Computed values

Compound & Symmetry & Case & Method & Remark & Result \\
\hline
cubic NaCl(110)/orthorhombic SnS(100) & - & - & r2SCAN+rVV10 & - & ideal work of separation (W_sep) 0.293 J/m^2; closest atomic contact across the interface 3.05 Å; interface dipole 0.265 eV \\
orthorhombic RhTiAs & Pnma & - & r2SCAN & - & bulk modulus B0 194 GPa \\
cubic Li2O(111)/trigonal MgAl2C2(10-11), lattice match 2 & - & - & r2SCAN+rVV10 & - & ideal work of separation (W_sep) 1.25 J/m^2; closest atomic contact across the interface 1.86 Å; interface dipole -2.45 eV \\
rhombohedral Bi3Se4(0001)/orthorhombic MoO3(100) & - & - & r2SCAN+rVV10 & this method failed a lab check: work of separation & ideal work of separation (W_sep) 0.304 J/m^2 \\
tetragonal AuI(001) deposited on orthorhombic MgB4(001) & - & - & r2SCAN+rVV10 with HSE06 band edges & - & valence band lineup (AuI measured from MgB4) -0.427 eV; conduction band lineup (AuI measured from MgB4) 1.00 eV \\
lanthanum in copper at 550 K & - & - & r2SCAN & - & segregation free energy at grain boundaries (ΔF_seg) -1.92 eV; ΔE_seg (deepest site) -2.42 eV; volume change per dissolved impurity atom 22.4 Å³ \\
Fm-3m KBr(100) on P63/mmc GaSe(0001) & - & - & r2SCAN+rVV10 with HSE06 band edges & - & valence band lineup (KBr measured from GaSe) -1.22 eV; conduction band lineup (KBr measured from GaSe) 2.50 eV \\
hexagonal MoC(10-10)/cubic ZnS(110) & - & - & r2SCAN+rVV10 & this method failed a lab check: work of separation & ideal work of separation (W_sep) 1.02 J/m^2 \\
In0.625Ga0.375As/AlAs0.75Sb0.25 on InP(001) & - & - & HSE06 + SOC & - & conduction band lineup (AlAs0.75Sb0.25 measured from In0.625Ga0.375As) 0.780 eV; valence band lineup (In0.625Ga0.375As measured from AlAs0.75Sb0.25) 0.184 eV; computed bandgap of In0.625Ga0.375As 0.536 eV; computed bandgap of AlAs0.75Sb0.25 1.50 eV \\
interface of ZnS1−xTex (x = 0.5) with InxAl1−xP (x = 0.625), coherently strained to (110)-oriented GaAs0.71P0.29 & - & - & HSE06 + SOC & this method failed a lab check: barrier for electrons & conduction band lineup (In0.625Al0.375P measured from ZnS0.5Te0.5) -0.456 eV \\
hexagonal InGaO3(11-20) deposited on tetragonal LaOBr(001) & - & - & r2SCAN+rVV10 with HSE06 band edges & - & valence band lineup (InGaO3 measured from LaOBr) 1.06 eV; conduction band lineup (InGaO3 measured from LaOBr) -0.667 eV \\
Fm-3m Pd(100) on C2/m Ga2O3(100), fit 2 & - & - & r2SCAN+rVV10 & this method failed a lab check: work of separation & ideal work of separation (W_sep) 1.09 J/m^2 \\
W(110) deposited on ZrSiO4(101) & - & - & r2SCAN+rVV10 & this method failed a lab check: a work of adhesion's change between two substrates & separation work 1.76 J/m^2; work of adhesion (lesser of the work of separation and twice the metal surface energy) 1.76 J/m^2; equilibrium contact angle 123 ° \\
PbFI/MoO3 heterobilayer & - & - & r2SCAN+rVV10 & unreliable, as it has next to no gap & binding energy per unit area 7.53 meV/Å²; vertical distance between the layers 3.22 Å; interface dipole -0.365 eV \\
hexagonal Ta2Zr2GeB6 & P-6m2 & - & r2SCAN & - & mass per unit volume 9.24 g/cm³; cohesive energy per atom 7.04 eV/atom; density of states at the Fermi level 0.288 per eV per atom \\
P4/nmm BiOI(001) on P4/nmm Bi2OS2(001) & - & - & r2SCAN+rVV10 with HSE06 band edges & - & valence band lineup (BiOI measured from Bi2OS2) -1.54 eV; conduction band lineup (BiOI measured from Bi2OS2) -0.464 eV \\
monolayer SnO on Ca2N & - & - & r2SCAN+rVV10 & the sheet didn't stay whole & work per unit area to rigidly separate the interface 1.55 J/m^2; vertical distance between the monolayer and the surface 2.93 Å; contact work function 3.57 eV; vacuum-level shift ΔE_vac upon sheet adsorption 0.112 eV \\
tetragonal CuInSe2(110) deposited on tetragonal AlInAs2(100) [zincblende (110)] & - & - & r2SCAN+rVV10 with HSE06 band edges & - & valence band lineup (CuInSe2 measured from AlInAs2) -0.140 eV; conduction band lineup (CuInSe2 measured from AlInAs2) -0.796 eV \\
P-3m1 MgO2H2(0001) on Pn-3m SiC2N4(111) & - & - & r2SCAN+rVV10 with HSE06 band edges & - & valence band lineup (MgO2H2 measured from SiC2N4) -1.01 eV; conduction band lineup (MgO2H2 measured from SiC2N4) -0.0345 eV \\
tetragonal NiMg2O4 & P4122 & - & r2SCAN & - & mass per unit volume 4.10 g/cm³; formation energy with respect to competing phases 10 meV atom⁻¹; cohesive energy per atom 4.88 eV/atom \\
tetragonal Ga6ZnGeP8 & P-42m & (102)-oriented surface & r2SCAN & - & surface energy γ 0.93 J/m^2 \\
triclinic HfZrO4(110) [baddeleyite (110)] deposited on rhombohedral LiNbO3(11-20) & - & - & r2SCAN+rVV10 with HSE06 band edges & - & valence band lineup (HfZrO4 measured from LiNbO3) 0.597 eV; conduction band lineup (HfZrO4 measured from LiNbO3) 0.929 eV \\
rhombohedral Fe2O3(10-11) deposited on tetragonal SnO2(100) & - & - & r2SCAN+rVV10 with HSE06 band edges & - & valence band lineup (Fe2O3 measured from SnO2) 1.57 eV; conduction band lineup (Fe2O3 measured from SnO2) 2.16 eV \\
cubic NaF(100) deposited on hexagonal LaBr3(10-10), lattice match 2 & - & - & r2SCAN+rVV10 with HSE06 band edges & - & valence band lineup (NaF measured from LaBr3) -0.655 eV; conduction band lineup (NaF measured from LaBr3) 3.78 eV \\